Calculated properties

With vdW-DF2, we obtain for TaS2 in No. 166 (+6.75% [11-20]/[1-100] shear strain) a density of states N(E) averaged over approximately E_F ± 0.2 eV of 0.609 states/eV per atom, a Fermi velocity averaged over the Fermi surface of 4.479 10⁵ m/s, an elastic strain energy of 14.81 meV/atom and a τ of 3.307 GPa. Calculations on YNi4Ga in No. 65 with PBEsol yield a density of states N(E) averaged over approximately E_F ± 0.2 eV of 0.554 states/eV per atom, an isotropic shear modulus μ (Hill approximation) of 73.11 GPa, an E_VRH of 190.1 GPa, a Drude plasma energy ħω_p averaged over directions of 3.785 eV, a direction-averaged ρλ of 15.18 10⁻¹⁶ Ω m² and a Poisson's ratio ν_H in the Hill approximation of 0.300. Calculations on LaSc2Al3 in No. 123 with HSE06 yield a density of states N(E) averaged over approximately E_F ± 0.2 eV of 0.403 states/eV per atom, an isotropic shear modulus μ (Hill approximation) of 43.93 GPa, an E_VRH of 108.6 GPa, an elastic modulus C11 of 89.56 GPa, an elastic modulus C12 of 57.01 GPa and an elastic modulus C13 of 55.87 GPa. With PBEsol, we obtain for Al2TaC3 in No. 164 (under biaxial strain of +2% in the (10-10) plane, other dimensions fixed) a density of states N(E) averaged over approximately E_F ± 0.2 eV of 0.298 states/eV per atom, an elastic strain energy of 13.20 meV/atom and an average of the two in-plane principal stresses (tension taken as positive) of 9.939 GPa. With WC, we obtain for Sc2PdCu in P4/mmm a density of states N(E) averaged over approximately E_F ± 0.2 eV of 0.782 states/eV per atom and a Fermi velocity averaged over the Fermi surface of 4.666 10⁵ m/s. With LDA, we obtain for L10 VPt ((100) plane strained biaxially by +1.5%) a density of states N(E) averaged over approximately E_F ± 0.2 eV of 0.700 states/eV per atom, a Fermi velocity averaged over the Fermi surface of 4.626 10⁵ m/s, an elastic strain energy of 12.03 meV/atom and an average of the two in-plane principal stresses (tension taken as positive) of 9.323 GPa. Calculations on Cs2KAuF6 in No. 225 (lattice parameters set to Cs2KCuF6 values) with OFR2 (remark: doubtful: a missing or small moment may come from starting with too little spin, or none) yield a density of states N(E) averaged over approximately E_F ± 0.2 eV of 0.978 states/eV per atom. With r2SCAN+SOC, we obtain for Ta3MoGe2C2 in P3m1 a density of states N(E) averaged over approximately E_F ± 0.2 eV of 0.354 states/eV per atom. With HSE06, we obtain for ordered Mg0.5Cd0.5Cu in No. 225 (lattice parameters set to MgCu2In values) a density of states N(E) averaged over approximately E_F ± 0.2 eV of 0.234 states/eV per atom and a Fermi velocity averaged over the Fermi surface of 14.88 10⁵ m/s. With HSE06, we obtain for ZrNiCuAl in No. 216 a density of states N(E) averaged over approximately E_F ± 0.2 eV of 0.279 states/eV per atom, a Fermi velocity averaged over the Fermi surface of 5.142 10⁵ m/s, an isotropic shear modulus μ (Hill approximation) of 54.71 GPa, an E_VRH of 146.1 GPa, an elastic modulus C11 of 205.3 GPa and an elastic modulus C12 of 118.9 GPa. With PBEsol, we obtain for PtZnGa in No. 189 a density of states N(E) averaged over approximately E_F ± 0.2 eV of 0.252 states/eV per atom. Calculations on PtRh2Cd in No. 65 with vdW-DF2 yield a density of states N(E) averaged over approximately E_F ± 0.2 eV of 1.301 states/eV per atom and a Fermi velocity averaged over the Fermi surface of 3.499 10⁵ m/s. Calculations on ZnIr2Ga in No. 225 (lattice parameters set to ZnCo2Ga values) with r2SCAN yield a density of states N(E) averaged over approximately E_F ± 0.2 eV of 0.174 states/eV per atom and a Fermi velocity averaged over the Fermi surface of 12.50 10⁵ m/s. With PBEsol, we obtain for ZnNiGaAl in P4mm a density of states N(E) averaged over approximately E_F ± 0.2 eV of 0.314 states/eV per atom, a Fermi velocity averaged over the Fermi surface of 7.288 10⁵ m/s, an elastic modulus C11 of 120.6 GPa, an elastic modulus C12 of 123.4 GPa, an elastic modulus C13 of 94.79 GPa and an elastic modulus C33 of 219.4 GPa. Calculations on Ca3MgCu2 in No. 123 ((100) plane strained biaxially by -1%) with PBEsol+D3(BJ) yield a density of states N(E) averaged over approximately E_F ± 0.2 eV of 0.826 states/eV per atom. Calculations on ZnLi3 in No. 221 (lattice parameters set to ZnAg3 values) with LDA yield a density of states N(E) averaged over approximately E_F ± 0.2 eV of 0.397 states/eV per atom and a Fermi velocity averaged over the Fermi surface of 7.656 10⁵ m/s. Calculations on YHf2N3 in No. 164 ([0001] axis strained uniaxially by -1%) with r2SCAN yield a density of states N(E) averaged over approximately E_F ± 0.2 eV of 0.239 states/eV per atom, an elastic strain energy of 1.490 meV/atom and a σ (uniaxial, tension positive) of -3.854 GPa. With BEEF-vdW, we obtain for Mn2FeIn in No. 123 (remark: doubtful: it relaxed to a cell whose proportions differ from the given one's by over 8%) a density of states N(E) averaged over approximately E_F ± 0.2 eV of 0.893 states/eV per atom, a Fermi velocity averaged over the Fermi surface of 2.099 10⁵ m/s, an electron spin polarization in an energy window around E_F of -73.23 % and a maximum atom-resolved spin moment of 3.294 Bohr magnetons. Calculations on Y2ErAuZn2 in P-3m1 with r2SCAN yield a density of states N(E) averaged over approximately E_F ± 0.2 eV of 0.974 states/eV per atom, an electron spin polarization in an energy window around E_F of -37.33 % and a maximum atom-resolved spin moment of 2.762 Bohr magnetons. Calculations on NbRuNiAl in No. 119 (at 6 GPa) with HSE06 yield a density of states N(E) averaged over approximately E_F ± 0.2 eV of 0.105 states/eV per atom. With optB88-vdW, we obtain for WRh3Al4 in No. 47 a density of states N(E) averaged over approximately E_F ± 0.2 eV of 0.367 states/eV per atom. With WC, we obtain for InBSb2 in No. 115 ([001] axis strained uniaxially by +1.6%) a density of states N(E) averaged over approximately E_F ± 0.2 eV of 0.157 states/eV per atom and a Fermi velocity averaged over the Fermi surface of 4.650 10⁵ m/s. With HSE12, we obtain for rhombohedral Sb in R-3m (-1% biaxial strain in the (11-20) plane) (remark: doubtful: the k-mesh, or the interpolation on it, may be too coarse) a density of states N(E) averaged over approximately E_F ± 0.2 eV of 0.044 states/eV per atom. With mBEEF, we obtain for Pt5In in No. 189 ((0001) plane strained biaxially by +0.8%) a density of states N(E) averaged over approximately E_F ± 0.2 eV of 1.063 states/eV per atom, an elastic strain energy of 1.508 meV/atom and an average of the two in-plane principal stresses (tension taken as positive) of 2.040 GPa. With optB88-vdW, we obtain for CaCu4P2 in No. 166 a density of states N(E) averaged over approximately E_F ± 0.2 eV of 0.196 states/eV per atom. Calculations on B19 MoRh in Pmma (+1.2% uniaxial strain along [010]) with HISS yield a density of states N(E) averaged over approximately E_F ± 0.2 eV of 0.599 states/eV per atom, a Fermi velocity averaged over the Fermi surface of 6.414 10⁵ m/s, an elastic strain energy of 3.215 meV/atom and a σ (uniaxial, tension positive) of 6.189 GPa. With PBEsol, we obtain for Zn4Si in No. 121 (lattice parameters set to Au4Si values) a density of states N(E) averaged over approximately E_F ± 0.2 eV of 0.346 states/eV per atom, a Drude plasma energy ħω_p averaged over directions of 7.829 eV, an in-plane Drude plasma frequency of 7.258 eV, an intraband plasma energy for polarisation parallel to the c axis of 8.861 eV, a direction-averaged ρλ of 9.224 10⁻¹⁶ Ω m² and an in-plane ρλ product of 10.77 10⁻¹⁶ Ω m². Calculations on Ni3Sn-type Ni3In ((11-20) plane strained biaxially by +1.5%) with HISS (remark: doubtful: the cell isn't fully relaxed) yield a density of states N(E) averaged over approximately E_F ± 0.2 eV of 0.281 states/eV per atom, an electron spin polarization in an energy window around E_F of -10.10 %, a maximum atom-resolved spin moment of 0.950 Bohr magnetons, an elastic strain energy of 37.67 meV/atom and an average of the two in-plane principal stresses (tension taken as positive) of 4.005 GPa. With PBEsol+SOC, we obtain for Ga3NAs2 in No. 156 a density of states N(E) averaged over approximately E_F ± 0.2 eV of 0.093 states/eV per atom. With optB88-vdW, we obtain for TiNiPtAl in F-43m (at 8 GPa) a density of states N(E) averaged over approximately E_F ± 0.2 eV of 0.844 states/eV per atom and a Fermi velocity averaged over the Fermi surface of 2.913 10⁵ m/s. Calculations on LaPt4Al3 in No. 166 (under biaxial strain of +2.25% in the (11-20) plane, other dimensions fixed) with r2SCAN+SOC yield a density of states N(E) averaged over approximately E_F ± 0.2 eV of 0.257 states/eV per atom. Calculations on Ti3In in No. 221 with revTPSS yield a density of states N(E) averaged over approximately E_F ± 0.2 eV of 1.015 states/eV per atom.